* L10 MnAl(201): r²SCAN surface energy per unit area 1.79 J/m^2
* triclinic Sc<sub>4</sub>Hf<sub>3</sub>O<sub>12</sub>(10-2) (No. 2): r²SCAN surface energy per unit area 1.17 J/m^2
* orthorhombic Ca<sub>3</sub>Ag<sub>2</sub>Sn<sub>3</sub>(041) (No. 63): r²SCAN surface energy per unit area 0.73 J/m^2
* rhombohedral CuSb<sub>3</sub>(10-17) (No. 166): r²SCAN+rVV10 surface energy per unit area 0.56 J/m^2
* orthorhombic Zn<sub>3</sub>Hf<sub>2</sub>O<sub>7</sub>(100) (No. 36): r²SCAN surface energy per unit area 1.14 J/m^2
* anticotunnite Cs<sub>2</sub>Se(100): r²SCAN+rVV10 surface energy per unit area 0.29 J/m^2
* tetragonal Ta<sub>4</sub>W(231) (No. 87): PBEsol surface energy per unit area 2.99 J/m^2
* Heusler Co2FeGe (Fm-3m), (331) surface: r²SCAN surface energy per unit area 2.23 J/m^2
* orthorhombic CuNiSbS<sub>3</sub>(101) (No. 19), no spin: r²SCAN surface energy per unit area 0.43 J/m^2
* BaSn3O4 (P-62c), (11-20) surface: r²SCAN+rVV10 surface energy per unit area 0.61 J/m^2
* hexagonal YNiZn(20-21) (No. 189), no spin: r²SCAN surface energy per unit area 1.33 J/m^2
* tetragonal Hf<sub>5</sub>Ge<sub>3</sub>(411) (No. 140): r²SCAN surface energy per unit area 1.92 J/m^2
* Zn3In2Te6 (C2), (11-1) surface: r²SCAN+rVV10 surface energy per unit area 0.50 J/m^2
* monoclinic Cu<sub>2</sub>ZnSnTe<sub>2</sub>Se<sub>2</sub>(001) (No. 5): r²SCAN+rVV10 surface energy per unit area 0.54 J/m^2
* trigonal SnH<sub>6</sub>S<sub>2</sub>Cl<sub>6</sub>(01-11) (No. 150): r²SCAN+rVV10 (remark: perhaps lowered by a distortion) surface energy per unit area 0.11 J/m^2
* hexagonal SrGaSn(10-12) (No. 194): r²SCAN surface energy per unit area 0.78 J/m^2
* cubic ZrGe(211) (No. 221): r²SCAN surface energy per unit area 0.32 J/m^2
* Ta2B (I4/mcm), (332) surface: r²SCAN surface energy per unit area 3.41 J/m^2
* CuInSnS<sub>4</sub> thiospinel(013) (No. 74): r²SCAN+rVV10 (remark: may be polar) surface energy per unit area 0.69 J/m^2
* monoclinic Ag<sub>2</sub>CdGeTe<sub>2</sub>Se<sub>2</sub>(100) (No. 5): r²SCAN+rVV10 (remark: may be polar) surface energy per unit area 0.82 J/m^2
* Pr2PdGa7 (P-4m2), (112) surface: r²SCAN surface energy per unit area 0.87 J/m^2
* Sr2SiS4 (P21), (010) surface: r²SCAN+rVV10 surface energy per unit area 0.52 J/m^2
* tetragonal Y<sub>2</sub>Zr<sub>3</sub>Si<sub>4</sub>(101) (No. 92): r²SCAN surface energy per unit area 1.71 J/m^2
* orthorhombic Fe<sub>13</sub>Zn<sub>3</sub>(001) (No. 38): r²SCAN surface energy per unit area 2.14 J/m^2